Calculated properties

When Sr_{Ag} in monoclinic GaZnAgTe3 in Cm (growth conditions most conducive to defect formation) is calculated with r2SCAN+rVV10 with HSE06 band edges, the formation energy at the VBM for charge state +1 is 1.48 eV, the formation energy at the VBM for charge state 0 is 2.44 eV and the formation energy at the VBM for charge state -1 is 3.77 eV. We ran PBE0 on the V_{Hf}–V_{O} center in ferroelectric orthorhombic hafnium oxide (remark: v_Hf–v_O(-4) may not be converged; v_Hf(-4) may not be converged; v_Hf can rearrange into a lower defect) and found that its complex binding energy for V_{Hf}′′′′ + V_{O}× -> (V_{Hf}-V_{O})′′′′ (positive if bound) is 0.21 eV. When the Al_{C}–Si_{C} center in diamond (carbon) is calculated with r²SCAN, the complex binding energy for Al_{C}• + Si_{C}× -> (Al_{C}-Si_{C})• (positive if bound) is 0.78 eV, the complex binding energy for Al_{C}× + Si_{C}× -> (Al_{C}-Si_{C})× (positive if bound) is -1.46 eV and the complex binding energy for Al_{C}′ + Si_{C}× -> (Al_{C}-Si_{C})′ (positive if bound) is -3.65 eV. When vanadium on the lithium site in rhombohedral NbLi7O6 in R3 (9b site (0.01, 0.39, 0.46)) is calculated with r2SCAN with HSE06 band edges (remark: The perfect crystal gains by a distortion that a defect or a carrier set off in another calculation, so it is probably unstable at 0 K, and these numbers are for the undistorted form), the number of unpaired electrons per defect of charge +4 is 0.00, the number of unpaired electrons per defect of charge +3 is 1, the number of unpaired electrons per defect of charge +2 is 2, the number of unpaired electrons per defect of charge 0 is 2 and the number of unpaired electrons per defect of charge -1 is 3. When a random alloy of Ta0.25V0.75 in Im-3m is calculated with r²SCAN, the mean atomic volume is 14.6 Å^3/atom. When Si_{As} in monoclinic Ca3Ge2As4 in P21/c (crystallographic site 4e, x/a = 0.49, y/b = 0.2, z/c = 0.77) is calculated with r2SCAN with HSE06 band edges, the number of unpaired electrons per defect of charge 0 is 1 and the number of unpaired electrons per defect of charge -1 is 0.00. We ran r²SCAN on the (10-11) surface plane of rhombohedral Ni2LaSi in R-3m (top layer Ni, then La) and found that its work function φ is 3.54 eV. When Ge vacancy in AgGeSiP3 in Cm is calculated with r2SCAN with HSE06 band edges (remark: further charges may be stable), the (0/-) acceptor level above the valence band is 0.12 eV, the (0/-) acceptor level below the conduction band is 0.20 eV, the (-/2-) double acceptor level above the valence band is 0.18 eV and the (-/2-) double acceptor level below the conduction band is 0.13 eV. When the (100) surface plane of orthorhombic trinickel boride in Pnma (top layer Ni, then B) is calculated with r²SCAN, the surface energy per unit area is 2.88 J/m². When a random alloy of Ti3Te2Se2 in C2/m is calculated with r2SCAN+rVV10, the average titanium–tellurium nearest-neighbour (NN) separation is 2.80 angstrom and the average titanium–selenium nearest-neighbour (NN) separation is 2.66 angstrom. When V_{Ca} in orthorhombic calcium bismuth tantalate in Cmc21 (growth conditions most conducive to defect formation) is calculated with r2SCAN with HSE06 band edges, the formation energy with the Fermi level at midgap is 0.60 eV. When H_{i} in rhombohedral ordered MgBr0.5Cl1.5 in R-3m is calculated with DD-RSH-CAM, the (+/0) donor level above the valence band is 4.91 eV, the (+/0) donor level below the conduction band is 3.51 eV, the (0/-) acceptor level above the valence band is 5.12 eV and the (0/-) acceptor level below the conduction band is 3.30 eV. When In on Zn's site in AgZn2AlSe4 in I-42m is calculated with r2SCAN with HSE06 band edges (remark: further charges may be stable), the number of unpaired electrons per defect of charge +1 is 0.00 and the number of unpaired electrons per defect of charge 0 is 1. We ran r2SCAN with HSE06 band edges on interstitial H in ZrW2O8 in P213 and found that its number of unpaired electrons per defect of charge +1 is 0.00, its number of unpaired electrons per defect of charge 0 is 1 and its number of unpaired electrons per defect of charge -1 is 0.00. We ran r²SCAN on the (110) surface plane of orthorhombic GaLaOSe2 in Pca21 (top layer LaSe, then Ga) and found that its directionally averaged tensile surface stress is -0.6 N/m. We ran r2SCAN with HSE06 band edges on S_{Cd} in trigonal ordered Cd0.2Zn0.8S in P3m1 (site at 0 0 0, multiplicity 1, Wyckoff letter a) (remark: further charges may be stable) and found that its number of unpaired electrons per defect of charge +2 is 0.00, its number of unpaired electrons per defect of charge +1 is 1 and its number of unpaired electrons per defect of charge 0 is 0.00. When Se_{Te} in arsenopyrite-type RuSbTe (growth conditions most conducive to defect formation) is calculated with r2SCAN with HSE06 band edges, the formation energy with the Fermi level at midgap is 0.20 eV. When S_{F} in orthorhombic barium magnesium fluoride in Cmc21 (site at 0 0.08 0.55, multiplicity 4, Wyckoff letter a) is calculated with r2SCAN with HSE06 band edges (remark: further charges may be stable), the (0/-) acceptor level above the valence band is 4.54 eV and the (0/-) acceptor level below the conduction band is 4.77 eV. When Mg on Mo's site in 2H-MoS2 in P63/mmc is calculated with HSE06 (remark: further charges may be stable), the (0/-) acceptor level above the valence band is 0.26 eV, the (0/-) acceptor level below the conduction band is 1.20 eV, the (-/2-) double acceptor level above the valence band is 0.95 eV and the (-/2-) double acceptor level below the conduction band is 0.50 eV. When O_{i} in monoclinic AgSnO5P in C2/c is calculated with r2SCAN with HSE06 band edges (remark: further charges may be stable), the ZPL energy for hole capture by the -2 charge state is 2.16 eV, the relaxation energy E_rel (hole capture, initial charge -2) is 0.91 eV, the ⟨ħω⟩ (h⁺ capture, initial q = -2) is 25 meV, the Huang–Rhys factor (lower bound) for hole capture in the -2 charge state is 36.3, the classical barrier height Eb for nonradiative h⁺ capture at q = -2 is 0.43 eV and the PL band maximum ħω_max for radiative capture of a VBM hole in charge state -2 is 1.25 eV. We ran r²SCAN on the (112) surface plane of tetragonal PtLaGe in I41md (top layer Ge, then La) and found that its work function φ is 3.80 eV. When the (001) surface plane of tetragonal ordered Cd0.5Zn0.5Se in P-4m2 (top layer half a plane of Zn, then Se, from the bulk band edges) is calculated with r2SCAN+rVV10, the electron affinity (EA) is 4.39 eV. When Si at infinite dilution in beta-Mn-type Al2Mo3C is calculated with r²SCAN (remark: it replaces Al), the enthalpy of dissolution per solute atom at saturation is 0.57 eV and the solute-induced volume change is -1.9 Å³ per solute atom. We ran r2SCAN+U on CaMnO3 in Pnma and found that its mean atomic volume is 10.3 Å^3/atom.